First-principles data

## single Hf impurity on a subsurface Ni site 5.2 Å deep in ferromagnetic Ni(100)
rev-vdW-DF2 results
Hf height above the topmost atoms of the clean surface: -5.13 Å
off-site displacement of Hf: 0.07 Å
d_min(Hf–Ni): 2.51 Å
net charge on hafnium (Bader partitioning): 1.38 e
slab magnetic moment change: -3.8 μB
largest shift in a host atom's position: 0.15 Å